| compound | space group | system | method | remark | result |
|---|---|---|---|---|---|
| CuLi<sub>2</sub>Sb | F-43m | +1% (001) biaxial strain | PET-MAD-S 1.6+D3(BJ) (machine-learned potential) | - | lowest optical phonon at the zone centre (negative if imaginary) 132.2 cm⁻¹ |
| Cu4Br3Cl | Pm-3m | - | PBE | - | bulk modulus 53 GPa |
| MgCdHgS3 | P3m1 | - | LDA | - | formation energy -0.87 eV/atom |
| NiCoWMn | Fmmm | +0.75% (001) biaxial strain | LDA | - | theoretical band gap 0.00 eV |
| Zn<sub>4</sub>MgO<sub>5</sub> | Imm2 | -1.2% [010] uniaxial strain | r2SCAN | - | volume 11.8 Å³/atom |
| Nb<sub>2</sub>Ru<sub>2</sub>ZrN<sub>5</sub> | Imm2 | 10 GPa | r2SCAN | - | density of states within about 0.2 eV of the Fermi level 0.436 states/eV per atom |
| TaScBa<sub>2</sub>O<sub>6</sub> | Pmm2 | +1.5% [100] uniaxial strain | PBE | doubtful | mean electron effective mass 0.54 m_e |
| PtTiSi | F-43m | +1% [001] uniaxial strain | RPBE | - | energy relative to the unstrained cell 0.650 meV/atom; uniaxial stress, positive in tension 1.194 GPa |
| ReW<sub>3</sub>S<sub>2</sub>Se<sub>6</sub> | Pm | - | r²SCAN+rVV10 | - | density of states within about 0.4 eV of the Fermi level 0.198 states/eV per atom |
| In6GaSbAs6 | R3m | - | PET-OMat-S (machine-learned potential) | - | lowest optical phonon at the zone centre (negative if imaginary) 24.16 cm⁻¹ |
| PdBi | P2<sub>1</sub>/c | - | PBEsol | - | formation energy -0.28 eV/atom |
| InScYN<sub>3</sub> | Imm2 | -1.6% (001) biaxial strain | PBEsol | - | volume 12.4 Å³/atom |